First-principles data

formula  space group  system  theory  remark  result
the aqueous cleavage of the Ge-Si bond of Ge(OH)3-SiH3 (a cluster model of SiGe) by F⁻  -  3 further explicit waters, etchant at 1 mol/L, associative path  r2SCAN-D4/SMD//B3LYP-D4  this method missed its lab check; ωB97M-V's barriers for Ge and SiGe are far above those from measured etch rates  ΔG‡ at 25 °C (maximum rise in G from the reactants or any prior minimum) 134.5 kJ mol⁻¹; per-bond log10 TST rate (rate in s⁻¹) for 1 M etchant at T = 25 °C -10.8
amorphous InGaZnO4 of low density (5.24 g/cm³)  -  In atom (bonded to 6 O; 3.47 Å from the defect) at an O vacancy holding one H (charge +1; as H on metal; the missing O was bonded to 1 Ga and 2 Zn; nearest metals Ga at 1.9 Å, Zn at 2.1 Å, Zn at 2.2 Å, Zn at 3.0 Å and Ga at 3.0 Å)  LAK on r2SCAN geometries  such values missed their lab check, which had only other elements; a learned potential made the glass; includes a lasting rearrangement of the glass  ¹¹⁵In C_Q 297 MHz
Ba-doped SrTiO3 perovskite (1 Ba replacing Sr per 4 f.u.)  -  (111) film clamped to the lattice of SrRuO3, space group Pm, pseudocubic axes a ≤ b ≤ c  DFT-LDA  not checked against measurements; functionals disagree on how polar it is; for one orientation of the dopants; the cell is polar, so this may be a frozen ferroelectric's response; its symmetry isn't settled; omits the quantum motion that keeps real SrTiO3 non-polar; includes local shifts around the defects  ionic polarization calculated from formal charges 6.9 μC cm⁻²
substitutional Cu on the W site in amorphous Ru46W28N26  -  mean over sites  RPBE on r2SCAN geometries  not checked against measurements; a learned potential made the glass; some hops end in hardly any well; only 2 sites gave a value; sites were chosen for an easy hop of the host's atom  vacancy-mediated migration barrier into an adjacent W vacancy 0.61 eV; difference in vacancy-mediated diffusion activation energy from W self-diffusion, taken as barrier difference less vacancy binding energy -0.52 eV
Ga–O bond-breaking reaction of Ga(OH)2(H2O)-OGa(OH)2(H2O) (Ga2O3 cluster model) in water with NH2OH as the O-nucleophile  -  3 further explicit waters, etchant at 1 mol/L, a path on which the metal first binds the new group  ωB97M-V/SMD//B3LYP-D4  this method missed its lab check; includes the metal's uptake of water; the metal may hold too few waters; forms with a further bridge, which can be much lower, were left out  complexation free energy at 25 °C (reactant complex minus separated reactants) -11.4 kJ mol⁻¹; ΔG‡(TS1) vs. separated reactants (Ga–O formation + H transfer, 25 °C) 21.7 kJ mol⁻¹; ΔG of the first intermediate (bond unbroken, new non-aqua ligand on the metal) vs. separated reactants at 25 °C 8.4 kJ mol⁻¹; free energy of the second transition state (2 hydrogen transfers) with respect to the isolated reactants at 25 °C 23.1 kJ mol⁻¹; ΔG of the second intermediate vs. separated reactants (bond intact, new ligand other than H2O on the metal, 25 °C) -15.3 kJ mol⁻¹; Gibbs free energy of TS3 (Ga-O bond cleavage) relative to the separated reactants at 25 °C 14.6 kJ mol⁻¹
Ru-site La in the Ru(0001)/a-SiO2/Ru(0001) junction enriched in O by 1.1 atoms/nm²  -  1.2 Å from the electrode's outer plane at interface 1, at a site bonded to 1 O + 9 Ru, 10.5×10¹³ per cm²  r2SCAN meta-GGA  one site in one model; the defect moves or rebonds away from this site; another form of the defect shifts it differently; only its sign was checked against measurements  ΔSBH for electrons (positive = increase in effective work function) -0.69 eV
reaction Ir(C2H4)2(Cp)* + O* → Ir(C2H4)2* + cyclo[CH(O)CHCHCHCH]* on Ir(111)  -  -  harmonic transition-state theory on r2SCAN+rVV10//rev-vdW-DF2  the same calculation in rev-vdW-DF2 missed its lab check on barriers; only an estimate, as no saddle converged  log10 of the forward rate constant in site⁻¹ s⁻¹ at 200 °C and unit coverages 11.0; log10 of the forward rate constant in site⁻¹ s⁻¹ at 300 °C and unit coverages 11.2; log10 of the forward rate constant in site⁻¹ s⁻¹ at 400 °C and unit coverages 11.4; 300 °C reverse rate constant per site at unit coverages, log10(k/s⁻¹) -11.1
gaseous SeH(iPr)  -  name: hydrido(isopropyl)selenium  PBE0-D3(BJ)//ωB97X-D3(BJ)  not checked against measurements; the ion is at best metastable  EA_ad (anion is a loosely bound fragment complex) -0.19 eV
a 4-atom Ru cluster on bare NiAl(110)  -  unreacted with the surface  r2SCAN+rVV10  this method missed its lab check; its magnetic state differs between methods  energy of the heaped or upright form less the flat-lying form 1.93 eV
clean m-HfO2(-111)  -  reaction Hf(CF3COO)4* + 4 H* (on O) → Hf vacancy holding 4 H + Hf(CF3COO)4(g) at a top Hf atom (originally bonded to 6 O), 1.31 nm² cell  r2SCAN+rVV10  not checked against measurements; a state may be metastable  energy change on desorption of the etch product 6.79 eV
amorphous InGaZnO_x (In/Ga/Zn molar ratio 1/4/1)  -  O atom (bonded to 2 Ga and 1 Zn at 1.87 to 2.04 Å), defect-free, quenched sample 2  r2SCAN with semicore states  such values missed their lab check; a learned potential made the glass  ¹⁷O quadrupole coupling constant (C_Q) 5.80 MHz
H interstitial in an amorphous In-Ga mixed oxide (In:Ga = 3:1 by moles of metal)  -  mean over 5 sites with 1 In + 1 Ga around the site, Fermi level at the conduction band minimum, against ½H2  HSE06 hybrid DFT  a learned potential made the glass; not checked against measurements; some of its traps are shallow in r2SCAN, and may ionise in a larger cell  formation energy E_form at net charge -1, using only hydride-type structures at net charge -1 1.67 eV
intermediate in the aqueous cleavage of the Si-Cl bond of Si(SiH3)3-Cl (a cluster model of silicon after a halogen's etch) by F⁻  -  3 further explicit waters, etchant at 1 mol/L, associative path; at this point: adduct  B3LYP-D4/C-PCM  -  Si(central)–Cl(leaving) bond length 2.722 Å; new Si–F bond length 1.725 Å; angle between the newly formed bond and the leaving-group bond 180 deg
otherwise H-covered Ge (001)-2×1 surface with −3.0% in-plane lattice strain  -  reaction Cl* + H* → HCl(g) (recombinative desorption) at neighbouring atoms of two dimers in one row (Ge-Cl and Ge-H), 2.41 nm² cell  HSE06-D3(BJ)//r2SCAN+rVV10 with a ωB97M-V cluster correction  r2SCAN+rVV10 missed its lab check on barriers; a lower path may exist; the saddle may be that of another motion  barrier height 2.07 eV; reverse barrier height with respect to the products in their adsorbed state 0.01 eV; overall activation energy, largest rise from any state to a later one, with desorption included 2.44 eV
cyclic fragment cyclo[CCHCHCHCH] on the Si-terminated PtSi(011) slab (cell axes b < a < c)  -  -  r2SCAN+rVV10//rev-vdW-DF2  the same calculation in rev-vdW-DF2 missed its lab check  formation energy referenced to gas-phase CH4 and H2 5.89 eV
(0001)-oriented wurtzite AlN between short-circuited carbon-terminated TaC(111) electrodes  -  8 cation planes thick, rock-salt TaC strained to fit the film, abrupt single-domain model  TASK on r2SCAN+rVV10 geometries  not checked against measurements  out-of-plane electric field in the film (negative when opposite to the polarization) 10.7 MV/cm
the gas-phase reaction Cu(nacnac)(N2) → Cu(nacnac) + N2  -  nacnac: N,N'-dimethyl-2,4-pentanediiminato  a collision-limit estimate on ωB97M-V//PBE0-D3(BJ)  not checked against measurements  log10(k∞,max/s⁻¹) at 200 °C 12.6
bilayer HfS2 stacked AbC AcB with one layer rotated in plane by 180°  -  at +4% biaxial strain, sites lettered from the bottom, anions in capitals  r2SCAN+rVV10  not checked against measurements  theoretical electronic band gap 1.85 eV
amorphous In-Ga-Zn oxide (In:Ga:Zn = 2:1:1)  -  Ga atom (bonded to 4 O; 3.17 Å from the defect) at interstitial H (charge -1; as H on metal; nearest metals Ga at 1.8 Å, In at 2.0 Å, Zn at 2.5 Å, In at 3.1 Å and Ga at 3.2 Å)  HSE06 on r2SCAN geometries  such values missed their lab check; a learned potential made the glass; usually not the lowest form at this charge  ⁷¹Ga C_Q 20.7 MHz
regular Al-O bond near the a-Al2O3/a-InGaZnO4 interface  -  0.3 Å into the amorphous InGaZnO4 from interface 1, total charge 0, reaction: among the atoms of Al-O + HF, a step that breaks In-O, In-O, In-O, In-O, In-O, O-Al and O-H and forms In-F, In-O, In-O, In-O, In-O, O-Al and O-H  r2SCAN+rVV10 + transition-state theory with a kT/h prefactor  one path at one site in one model; a more direct path may be much lower; may include a change elsewhere in the stack; not checked against measurements  lg(kf/s⁻¹), ZPE-corrected, at 125 °C -8.8; lg(kf/s⁻¹), ZPE-corrected, at 400 °C 0.3; log10 of the ZPE-corrected reverse rate constant in s⁻¹ at 125 °C -6.3; log10 of the ZPE-corrected reverse rate constant in s⁻¹ at 400 °C 1.8
N on O's site in amorphous Ga-Zn oxide (Ga:Zn = 1:2)  -  at an O site originally bonded to Ga at 1.85 Å, Zn at 1.97 Å, Zn at 2.02 Å, Zn at 2.12 Å, Fermi level at the conduction band minimum, against ½N2 and ½O2  HSE06 (relaxed in HSE06)  a learned potential made the glass; not checked against measurements, and a related check on crystals missed; one site in one model  defect formation energy E^f[X^q] for q = +1 6.35 eV; defect formation energy E^f[X^q] for q = 0 4.75 eV; defect formation energy E^f[X^q] for q = -1 4.00 eV
clean tungsten (110) surface  -  reaction MoOCl4 → MoOCl3* + Cl* at a full inhibitor layer of acetic acid (bound by AcOH → C2H3O2* + ½ H2; 7.4 per nm²), less one molecule per cell,, 1.48 nm² cell, gas at 10 Pa  transition-state theory on r2SCAN+rVV10  not checked against measurements; each molecule is taken to wait as the bound ion; the adsorbed precursor is ionized, so this holds only at about one per cell; the inhibitors move aside, over an unknown barrier; the top may be a constrained point on the way into the layer; with estimated vibrations  Arrhenius activation energy referenced to the adsorbed state at 400 °C 1.49 eV; log₁₀ of the Arrhenius prefactor for the surface reaction starting from the adsorbed state, in s⁻¹, at 400 °C 11.8; common logarithm of the forward reaction rate coefficient (per second, from the adsorbed state) at 400 °C 0.7; log₁₀ of the forward reaction rate per surface site (s⁻¹) at 400 °C, back reaction ignored 0.7
NiCl2(10-14) with one added NiCl2 unit  -  reaction Ni* + PMe3(g) → Ni(PMe3)* at the added Ni atom (originally bonded to 4 Cl), 1.44 nm² cell  ωB97M-V//r2SCAN+rVV10  not checked against measurements; another spin state is close in energy  ΔE_rxn for the ligand-uptake step -2.13 eV
gaseous MoO2I  -  name: iododioxomolybdenum  binary-encounter-Bethe (BEB) theory on Hartree-Fock orbitals with an ωB97M-V threshold  not checked against measurements; Hartree-Fock's electronic state may differ from DFT's  σ_ion (total, electron impact, 70 eV) 10.9 Å²; σ_ion (total, electron impact, 100 eV) 10.7 Å²; σ_ion (total, electron impact, 200 eV) 8.58 Å²; σ_ion (total, electron impact, 500 eV) 5.13 Å²; σ_ion (total, electron impact, 1000 eV) 3.14 Å²
polar orthorhombic Hf0.5Zr0.5O2 (space group 29) with a cation-site Ge fraction of 6.25%  -  clamped to the polar phase's (001) plane at -1% biaxial strain, in its own lowest orientation, one quasi-random Hf15Zr15Ge2O64 cell  r2SCAN meta-GGA  not checked against measurements  theoretical electronic band gap (counting any defect levels) 4.38 eV
surface reaction Si3H8(a) → SiH3SiH2(a) + SiH3(a) on NiSi(010) terminated by both Ni and Si atoms (cell with b < a < c)  -  -  harmonic transition-state theory on RPBE//rev-vdW-DF2  -  reactive sticking coefficient at 300 °C (log10) -9.5
CrB-type ZrAl  Cmcm, #63  -  optB88-vdW//rev-vdW-DF2  -  ΔfH at T = 298 K within the harmonic approximation -0.471 eV per atom
(2×1)-reconstructed Si(100) surface with each dimer atom capped by a single H  -  etch step (*Si)2(*SiH)Si(OCH3) + HF(g) → (*Si)2SiF(OCH3) + *SiH2 (HF breaking the Si-Si dimer bond), 1.18 nm² cell  RPBE//r2SCAN+rVV10  not checked against measurements  energy change on adsorption of the intact reactant (negative if bound) -0.19 eV; relative energy of the product (separated reactants = 0) -0.91 eV
wurtzite AlN alloyed with Sc at 50% of the cation sites  -  (0001) film at -1% biaxial strain, one quasi-random Al24Sc24N48 cell  r2SCAN+rVV10  -  V per cation 23.93 Å³; lattice constant ratio (c/a) 1.469; mean u parameter 0.4096; average biaxial film stress σf (compressive negative) -1.4 GPa
rutile germania  -  substitutional Zr on the Ge site (Zr_Ge), in its lowest form at each charge  DD-r2SCAN  not checked against measurements  lowest eigenvalue of the elastic dipole tensor in charge state 0 (positive for lattice expansion) 12.7 eV; intermediate eigenvalue of the elastic dipole tensor in charge state 0 (positive for lattice expansion) 21.7 eV; largest principal value of the elastic dipole tensor in charge state 0 (positive for lattice expansion) 25.4 eV
gas-phase dissociation SnMe3(CH2tBu) → SnMe3 + CH2tBu  -  -  ωB97M-V//ωB97X-D3(BJ)  not checked against measurements  bond dissociation energy (BDE) at 0 K 2.91 eV
InAs (F-43m) with Te on 6.25% of the As sites (1.1×10²¹ cm⁻³)  -  periodic array of neutral dopants, at the undoped r2SCAN+rVV10 lattice, no spin-orbit coupling  LAK on r2SCAN geometries  not checked against measurements; the sampled k-points may miss some valleys  Fermi level position above the CBM (pristine host, same electron density, compensating jellium) 1.318 eV